Within r²SCAN, VCuCaOF6 in Ima2, No. 46 is found to have a magnetization M of 0.0 μB/atom.
Within r2SCAN+rVV10, In2GeTe4 in P-1 is found to have a magnetization M of 0.0 μB/atom.
Nb4CrSe8 in P63/mmc, No. 194 was studied in r2SCAN+rVV10, where its magnetization M equals 0.0 μB/atom.
Fe4Os in Fmmm was studied in OFR2 (remark: the magnetic order is undecided), where its magnetization M equals 0.0 μB/atom.
Al2Fe4MgSi in P4/mmm, No. 123 was studied in r²SCAN, where its magnetization M equals 0.0 μB/atom.
Nb2TiO4 in P1, No. 1 was studied in r2SCAN+U, where its magnetization M equals 0.0 μB/atom.
Within r²SCAN, V2Ti3ZnN6 in Pc, No. 7 is found to have a magnetization M of 0.0 μB/atom.
Ga3AuO6 in P2/m, No. 10 was studied in HSE06, where its magnetization M equals 0.0 μB/atom.
Mo3B2 in P4/mbm, No. 127 was studied in r²SCAN, where its magnetization M equals 0.0 μB/atom.
Within r2SCAN+rVV10, InCuBi2O6 in C2/m, No. 12 is found to have a magnetization M of 0.0 μB/atom.
Within r2SCAN+rVV10, SnVAs2 in P3, No. 143 is found to have a magnetization M of 0.0 μB/atom.
Within r2SCAN+U, Mn2Na2Cs3F9 in I4/mmm, No. 139 is found to have a magnetization M of 0.0 μB/atom.
Within r²SCAN, Fe8Al in R-3 is found to have a magnetization M of 2.2 μB/atom.
Au2CoFe in I4/mmm, No. 139 was studied in r²SCAN (remark: the magnetic order is undecided), where its magnetization M equals 1.3 μB/atom.
Rb2Ti2C9S4 in P-3m1 was studied in r²SCAN (remark: the magnetic order is undecided), where its magnetization M equals 0.1 μB/atom.
Within r2SCAN+U+rVV10, Sb2O3 in Pccn, No. 56 is found to have a magnetization M of 0.0 μB/atom.
GaLaTeO6 in P-31c, No. 163 was studied in r²SCAN, where its magnetization M equals 0.0 μB/atom.
Within r2SCAN+rVV10, Y6O6Te2ClF in R3m, No. 160 is found to have a magnetization M of 0.0 μB/atom.
AlCoB in Pmmn, No. 59 was studied in r²SCAN, where its magnetization M equals 0.0 μB/atom.
Within r2SCAN+rVV10, Ni4HfAs4 in I4/mmm, No. 139 (remark: the magnetic order is undecided) is found to have a magnetization M of 0.0 μB/atom.
SnMg3 in I4/mmm, No. 139 was studied in r²SCAN, where its magnetization M equals 0.0 μB/atom.
NiS2 in Pnnm, No. 58 was studied in r²SCAN, where its magnetization M equals 0.0 μB/atom.
Within r2SCAN+U, NbFeNi2O6 in R3, No. 146 is found to have a magnetization M of 0.0 μB/atom.
Within r2SCAN+rVV10, Ti2Mg2Se5 in C2/c, No. 15 is found to have a magnetization M of 0.0 μB/atom.